DFT results

(10-10) hexagonal LiC6 surface (P6/mmm, no. 191), 7.5 Å film by PBEsol -> workfunction 5.57 eV